Computed values

r2SCAN+D3(BJ) run on CaHfO3 (R-3) finished: static permittivity = 12.8
v2-sregTM run on Zn2CdAl2Se6 (P1) finished: mean electron mass = 0.17 electron masses
OFR2 run on Ca2AuIn (P4/mmm) finished: energy of formation = -0.63 eV per atom
PBEsol run on InGa3P2Bi2 (Amm2) finished: density of states within about 0.4 eV of the Fermi level = 0.143 states/eV per atom
PBEsol run on CaO2 (Pna2_1, orthorhombic), under biaxial strain of -1% in the (001) plane finished: volume = 12.1 Å³ per atom
r2SCAN run on Au4RbKCs2Se4 (Imm2, orthorhombic) finished: mean electronic relative permittivity = 4.337, long-wavelength refractive index (mean over directions) = 2.083
r2SCAN run on zinc-blende ZnS (F-43m) finished: mean lattice thermal conductivity at 300 K = 37.38 W/(m K), mean lattice thermal conductivity at 300 K with a single isotope of each element = 42.14 W/(m K) [experimental value: thermal conductivity 0.26 W/(cm K), or 26 W/(m K) (zincblende, 300 K)]
MACE-MPA-0 (machine-learned potential) run on Ge3Si (R3m, rhombohedral), under biaxial strain of +2% in the (0001) plane finished: energy relative to the unstrained cell = 8.932 meV/atom, mean in-plane stress, positive in tension = 3.055 GPa
LDA run on MgSrBaAs2 (Cmc2_1, orthorhombic), pressure: 2 GPa finished: calculated smallest direct gap = 0.982 eV
r2SCAN run on CuNi2InSb (P3m1) finished: resistivity from phonons at 300 K (in the basal plane) = 8.424 μΩ cm, resistivity from phonons at 300 K (along c) = 23.45 μΩ cm, electron-phonon coupling constant λ = 0.222, electrons' mean free path at 300 K = 12.78 nm
vdW-DF3-opt2 run on Cd2YAsO6 (R3) finished: hole mass (harmonic mean over directions) = 2.778 m_e
HSE06 run on In3AlZnCdO8 (R3m, rhombohedral) (remark: doubtful: the cell and its end members may not have kept one structure) finished: energy of mixing from CdZnIn4O8 and CdZnAl4O8 in the R3m structure = 66.51 meV/atom
GW (G₀W₀@r2SCAN) run on CuGa3As2Te2 (P-4m2), +1% biaxial strain in the (110) plane finished: calculated smallest direct gap = 0.609 eV
PET-OMat-S (machine-learned potential) run on NbRb2CsSe3Te (Cm, monoclinic), ε = +3% along [010], all other strain components zero (remark: without LO-TO splitting) finished: top optical phonon = 308 cm⁻¹
PBEsol run on Bi4Mg4RbCs3 (I4mm, tetragonal) finished: mean electron mass = 0.08 electron masses
r2SCAN+SOC run on CuZn2Pd5 (I4/mmm, tetragonal), cell parameters taken from Pd5Au2Cu (remark: doubtful) finished: density of states within about 0.2 eV of the Fermi level = 0.684 states/eV per atom
PET-OMAD-S (machine-learned potential) run on B2CTe (I-42d, tetragonal) finished: bulk modulus = 177 GPa
PBEsol run on SnGaIn4Sc6 (I4/mmm, tetragonal) finished: volume = 21.0 Å³ per atom
HSE06+D3(BJ) run on Mo2HfWS8 (P-6m2, hexagonal) (remark: without LO-TO splitting) finished: top optical phonon = 487 cm⁻¹
LDA run on AuSrAs (P6_3/mmc, hexagonal) (remark: doubtful: differences from other cells or methods may come from unequal k-meshes, smearings or other settings; without LO-TO splitting) finished: top optical phonon = 180 cm⁻¹
HSE06 run on Bi2Sr2O7 (Imma, orthorhombic) finished: longest distance from Sr to its first shell of neighbours = 2.944 Å
r2SCAN+D3(BJ) run on TiZr2Se4Te2 (C2/m, monoclinic) finished: calculated band gap = 0.00 eV
r2SCAN run on BaCa2As2 (P-3m1) finished: calculated band gap = 1.76 eV
PBEsol run on In5P2As2Sb (Cm, monoclinic), +1.6% [100] uniaxial strain (remark: without LO-TO splitting) finished: top optical phonon = 306 cm⁻¹
LDA run on GaCoMg (I4mm, tetragonal) finished: energy of formation = -0.17 eV per atom
vdW-DF2 run on WNa2O2F4 (C2/m, monoclinic) (remark: doubtful) finished: hole mass (harmonic mean over directions) = 3.047 m_e
LDA run on SnMnN2 (I-42d, tetragonal), cell parameters taken from ZnSnN2 finished: net moment = 1.21 μB per atom
optPBE-vdW run on Sn2Ge5Si (P3m1, trigonal) finished: lowest optical phonon at the zone centre (negative if imaginary) = 42.47 cm⁻¹
PET-MAD-S 1.6 (machine-learned potential) run on NbTaHfC3 (P3m1, trigonal) finished: elastic constant C44 = 203.0 GPa, Poisson's ratio (Hill average) = 0.235, longitudinal speed of sound in a polycrystal = 6.294 km/s, transverse speed of sound in a polycrystal = 3.705 km/s, elastic Debye temperature = 540.6 K
PET-OMat-S (machine-learned potential) run on ZnNiPtHf (F-43m, cubic) finished: energy of formation = -0.66 eV per atom
HSE06 run on CoCsS2 (Immm, orthorhombic) finished: volume = 30.6 Å³ per atom
PBEsol run on Hg2LiBSe4 (I-4, tetragonal) (remark: without LO-TO splitting) finished: top optical phonon = 572 cm⁻¹